Computed values

Task: estimate the RPBE at r2SCAN's lattice result for the tin-oxygen pair (Sn_Ga–O_i) in IGZO (space group #10) (Cs-symmetry configuration with q = -1, row-wise Ga–Zn order) (remark: further local modes may be missing).
Answer: mean distance from O to 2 Zn neighbours (for the defect's O) 1.907 Å